When the reaction O-Si(OEt)3* + H2O → O-Si(OH)(OEt)2* + EtOH (co-reactant's ligand exchange; following O-H* + Si(OEt)4 → O-Si(OEt)3* + EtOH; the grafted Si is bonded to one O of the surface) on amorphous InGaZnO$_{4}$ with 6.9×10¹⁴ OH/cm² (1.16 nm² cell) is calculated with rev-vdW-DF2//r2SCAN+rVV10 (remark: r2SCAN+rVV10 missed its lab check on barriers; one patch of a glass that a learned potential made; the barrier may be largely the molecule's release from another site), the activation barrier (from the adsorbed state) is 1.28 eV, the transition-state energy (relative to the separated reactants) is 0.45 eV and the reverse barrier (from the adsorbed products) is 0.95 eV. We ran transition-state theory on ωB97M-V//r2SCAN+rVV10 on (2,4-dimethylpentadienyl)(ethylcyclopentadienyl)ruthenium adsorbed on a full inhibitor layer of acetic acid (bound by AcOH + NH2* → C2H3O2* + NH3; 4.3 per nm²), less one molecule per cell, on amorphous Si$_{3}$N$_{4}$ with 4.3×10¹⁴ cm⁻² NH$_{2}$ and 4.3×10¹⁴ cm⁻² NH (1.16 nm² cell, gas at 10 Pa) (remark: not checked against measurements; one patch of a glass that a learned potential made; the slab has a lower form; with estimated vibrations) and found that its log10 of the equilibrium fractional coverage by the intact molecule, ignoring reactions (250 °C) is -4.7. When the band of the Mo-O stretch of O bonded to Mo and Ru (one mode per cell) at the reacting site after the step MoOCl4 → MoOCl3* + Cl* on bare Ru(0001) (1.0 nm² cell) is calculated with r2SCAN+rVV10 (remark: such values missed their lab check in r2SCAN+rVV10; the product may have lower forms), the harmonic wavenumber is 767 cm-1. We ran rev-vdW-DF2//r2SCAN+rVV10 on AlCl3 adsorbed on GaN(0001), with three Cl for every four top Ga atoms (coverage 0.95 per nm², intact) (remark: not checked against measurements; the slab has an unscreened polarization field) and found that its adsorption energy (against half a free Al2Cl6 molecule) is 0.14 eV. When the gas-phase ligand exchange Si(CH3)3(N(CH3)2) + SiH3N(CH3)2 → Si(CH3)2(N(CH3)2)2 + SiH3CH3 is calculated with ωB97X-D3(BJ), the reaction entropy at 298 K and 1 bar is -24.4 J/(mol K) and the zero-point contribution to the reaction enthalpy is -0.1 kJ/mol. We ran r2SCAN-D4//ωB97X-D3(BJ) on the dissociative attachment of a free electron to PCl$_{2}$ (gas phase, products PCl⁻ and Cl) (remark: not checked against measurements) and found that its thermochemical threshold energy at 0 K is 2.32 eV. When the wet-chemical oxidation of the silicon–germanium bond in SiH$_{2}$F–GeH$_{3}$ (SiGe cluster model) by aqueous peracetic acid (3 further explicit waters, etchant at 1 mol/L, multistep oxidation) is calculated with ωB97M-V/SMD//B3LYP-D4 (remark: this method missed its lab check; in ωB97M-V/SMD it lies below a neighboring minimum, so is no barrier from that side), the Gibbs energy of the first transition state relative to the separated reactants (Si-O forms and H transfer, 25 °C) is 35.0 kJ/mol. When TiRh3 (Pm-3m) (r2SCAN structure) is calculated with LAK + Boltzmann transport with a constant relaxation time (remark: the same calculation in r2SCAN missed its lab check on Hall coefficients for a constant mean free path), the ordinary weak-field Hall coefficient at 295 K (negative if electron-like) is 2.06 ×10⁻¹⁰ m³/C. We ran B2GP-PLYP-D3(BJ)//ωB97X-D3(BJ) on electron-impact ion-pair formation from gas-phase MgHCl giving MgCl⁺ and H⁻ (remark: not checked against measurements) and found that its thermochemical threshold energy at 0 K is 10.07 eV. When the (22$\bar{4}$3) twin boundary of MoP in its WC-type structure is calculated with RPBE (remark: not checked against measurements), the work of separation is 2.26 J/m². We ran r2SCAN+rVV10//rev-vdW-DF2 on CO on NiSi(111) with mixed Ni/Si termination (1.16 nm² cell) (remark: not checked against measurements; a forced packing, past saturation) and found that its mean adsorption energy per adsorbate (negative if bound) (11.2 per nm²) is -0.85 eV. When the gas-phase abstraction Ir(acac)(cod) + OH → Ir(cyclo[CH2CH2CHCHCH2CHCHCH])(acac) + H2O (acac: acetylacetonate, cod: 1,5-cyclooctadiene) is calculated with PW6B95-D3(BJ)//ωB97X-D3(BJ) (remark: the same calculation in ωB97M-V missed its lab check on activation energies), the activation enthalpy at 298 K (from separated reactants, doublet path) is -26.2 kJ/mol. When N_O in amorphous In-Zn oxide (In:Zn = 1:1) (at an O site originally bonded to Zn at 1.95 Å, In at 2.07 Å, Zn at 2.08 Å, In at 2.14 Å, Fermi level at the conduction band minimum, against ½N2 and ½O2) is calculated with HSE06 (remark: a learned potential made the glass; not checked against measurements, and a related check on crystals missed; a single hole may be bound too weakly; one site in one model), the formation energy (charge 0) is 4.93 eV. We ran r2SCAN+rVV10 on the band of the antisymmetric C-H stretch of CH3 bonded to Si (2 modes per cell) at the reacting site after the step SiH3CH3(g) → SiH2CH3* + H* (at two bonded surface atoms (bare Si and bare Si)) on otherwise H-covered Si(110) (1.3 nm² cell) (remark: the product may have lower forms) and found that its mean length of the stretching bonds is 1.093 Å and its Cartesian force constant between the bond's two atoms (along the bond) is 30.4 eV/Å². We ran a collision-limit estimate on ωB97M-V//PBE0-D3(BJ) on the gas-phase reaction SbMe2Cl → SbMe2 + Cl (remark: not checked against measurements) and found that its log10 of an upper bound on the high-pressure rate constant in s⁻¹ (200 °C) is -21.9, its log10 of an upper bound on the high-pressure rate constant in s⁻¹ (300 °C) is -15.2 and its log10 of an upper bound on the high-pressure rate constant in s⁻¹ (400 °C) is -10.5. We ran rev-vdW-DF2 on r2SCAN+rVV10 geometries on the reaction Si-C + H2O → Si-OH + H-C of one molecule with one Si-C bond in hydrogenated amorphous silicon carbide (SiC:H) with 42% H (modelled as Si40C44H60) (lowest found in a search over such bonds) (remark: the same calculation in r2SCAN+rVV10 missed its lab check on reaction energies; the glass is a bond-switching model) and found that its reaction energy (from the free gas and the empty glass, negative if favourable) is -1.47 eV. When the reaction C2H6* → 2 CH3* on Si/Ti-terminated C54-TiSi2(131) (axes a < b < c) is calculated with harmonic transition-state theory on RPBE//rev-vdW-DF2, the log10 of the forward rate constant in s⁻¹ (200 °C) is -13.3, the log10 of the forward rate constant in s⁻¹ (300 °C) is -8.9, the log10 of the forward rate constant in s⁻¹ (400 °C) is -5.8, the log10 of the backward rate constant in s⁻¹ (300 °C, per site at unit coverages) is -5.6 and the log10 of the reaction probability per collision from the gas (300 °C) is -23.8. We ran r2SCAN on the Σ53 (6-41)[11-2] symmetric tilt grain boundary in bcc Ta (remark: may depend on the cell's size) and found that its shortest Ta-Ta distance is 2.59 Å. We ran r2SCAN+rVV10 on the reaction Ag(NH3)* + Cl* → Ag vacancy + AgCl(NH3)(g) at a top Ag atom (originally bonded to 4 Cl) on AgCl(100) (1.81 nm² cell) (remark: not checked against measurements; the whole slab distorted, so it may not be the real surface) and found that its desorption energy of the etch product is 2.43 eV. When PH$_{3}$ on H-terminated diamond(100)-(2×1), one H per dimer atom (coverage 0.99 per nm², intact) is calculated with r2SCAN+rVV10, the deformation energy of the surface is 0.00 eV, the deformation energy of the adsorbate is 0.00 eV, the interaction energy of the deformed adsorbate and surface is -0.17 eV, the nonlocal dispersion term of the adsorption energy is -0.12 eV, the zero-point energy change on adsorption is 0.03 eV and the highest harmonic wavenumber of the adsorbate is 2398 cm-1. When an In atom (bonded to 5 O at 2.08 to 2.18 Å) in non-crystalline In-Ga oxide of metal composition In:Ga = 3:1 (defect-free, quenched sample 4) is calculated with HSE06 on r2SCAN geometries (remark: such values missed their lab check, which had only other elements; a learned potential made the glass), the quadrupole coupling C_Q of ¹¹⁵In is 196 MHz. We ran PBE0-D3(BJ)//ωB97X-D3(BJ) on the gas-phase dissociative ionization e⁻ + GeMe2(NMe2) → GeMe(NMe2)⁺ + CH3 + 2 e⁻ (remark: not checked against measurements) and found that its thermochemical threshold energy at 0 K is 9.25 eV. We ran PBE0-D3(BJ)//ωB97X-D3(BJ) on the dissociative attachment of a free electron to CrOBr$_{3}$ (gas phase, products CrBr$_{3}$⁻ and O) (remark: not checked against measurements) and found that its thermochemical threshold energy at 0 K is -0.04 eV. We ran RPA@PBEsol//r2SCAN+rVV10 on SiCl$_{4}$/fluorinated α-Al$_{2}$O$_{3}$(0001) (15.3 bridging F nm⁻²) (coverage 0.73 per nm², intact) (remark: not checked against measurements) and found that its adsorption energy (negative if bound) is -0.22 eV.